{"compound": "Hg4Se3S", "space_group": "P3221", "method": "r2SCAN+rVV10", "formation energy [eV per atom]": -0.25}
{"compound": "PdS2 (palladium sulfide)", "space_group": "C2/c", "method": "r2SCAN", "formation energy [eV per atom]": -0.31, "experiment": "PdS2 (Pbca): formation enthalpy = -81.2 kJ/mol (298 K)"}
{"compound": "SrZnAs2O7", "space_group": "P21/c", "method": "r2SCAN", "formation energy [eV per atom]": -1.91}
{"compound": "KSmO2 (potassium samarium oxide)", "space_group": "R-3m", "method": "r2SCAN", "formation energy [eV per atom]": -2.91}
{"compound": "Cr4Se8Si", "space_group": "F-43m", "method": "r2SCAN", "formation energy [eV per atom]": -0.73}
{"compound": "Rb6AlSb3 (rubidium aluminum antimonide)", "space_group": "P2_1/m", "method": "r2SCAN+rVV10", "formation energy [eV per atom]": -0.57}
{"compound": "Bi2SSe2", "space_group": "Pnma", "method": "r2SCAN+rVV10", "formation energy [eV per atom]": -0.43}
{"compound": "AgZnInTe3 (silver zinc indium telluride)", "space_group": "I-42d", "method": "r2SCAN", "formation energy [eV per atom]": -0.43}